DFT results

At the r2SCAN level, warwickite-type MgScO(BO3) shows a formation energy of -3.23 eV per atom.
According to r2SCAN, Mg3AsN (space group Cmcm, orthorhombic) has a formation energy of -0.71 eV per atom.
According to HSE06, Ga23SbB8N32 (space group P1, triclinic) has a formation energy of -0.48 eV per atom.
According to PBEsol, NdTaO4 (space group I222, orthorhombic) has a formation energy of -3.17 eV per atom.
At the r2SCAN level, Zr3Si21N32 (space group P-6, hexagonal) shows a formation energy of -1.28 eV per atom.
According to r2SCAN, Ti2AlB6 (space group P6/mmm, hexagonal) has a formation energy of -0.73 eV per atom.
According to r2SCAN, NaGdGe28Te6Se24 (space group P1, triclinic) has a formation energy of -0.24 eV per atom.
According to r2SCAN, NaGdI4 (space group P2/c, monoclinic) has a formation energy of -1.55 eV per atom.